First-principles data

## O-deficient site (V_O) with added N close to the a-ZrO2/a-SiO2 interface, d_int = 0.3 Å (in a-ZrO2, from interface #1)
HISS results
remark: one site in one model; a lower structure may be missing; not checked against measurements
passivation reaction energy (negative if exothermic) exchanging atoms with N2 molecules (Fermi level at mid-gap of amorphous ZrO2): 1.03 eV
passivation reaction energy (negative if exothermic) from NH3, releasing 3/2 H2 (Fermi level at mid-gap of amorphous ZrO2): 2.26 eV

## O vacancy with extra N near the Si(001)/SiO2 interface, model 3, in the silicon, 0.3 Å away from interface 1
r2SCAN meta-GGA results
remark: one site in one model; not checked against measurements
passivation reaction energy (negative if exothermic) exchanging atoms with N2 molecules (Fermi level at mid-gap of Si): -1.15 eV
passivation reaction energy (negative if exothermic) from NH3, releasing 3/2 H2 (Fermi level at mid-gap of Si): -0.16 eV

## an O vacancy with added N near the interface of amorphous HfO2 on amorphous SiO2 (model 2), 0.3 Å into the amorphous HfO2 from interface 1
r2SCAN meta-GGA results
remark: one site in one model; a lower structure may be missing; not checked against measurements
passivation reaction energy (negative if exothermic) exchanging atoms with N2 molecules (Fermi level at mid-gap of amorphous HfO2): -0.36 eV
passivation reaction energy (negative if exothermic) from NH3, releasing 3/2 H2 (Fermi level at mid-gap of amorphous HfO2): 0.63 eV

## oxygen vacancy with an added nitrogen atom near the interface of orthorhombic Hf0.5Zr0.5O2(100) deposited on amorphous Al2O3, d_int = 0.0 Å (in a-Al2O3, from interface #1)
r2SCAN meta-GGA results
remark: one site in one model; a lower structure may be missing; not checked against measurements
passivation reaction energy (negative if exothermic) exchanging atoms with N2 molecules (Fermi level at mid-gap of orthorhombic Hf0.5Zr0.5O2): 0.61 eV
passivation reaction energy (negative if exothermic) from NH3, releasing 3/2 H2 (Fermi level at mid-gap of orthorhombic Hf0.5Zr0.5O2): 1.60 eV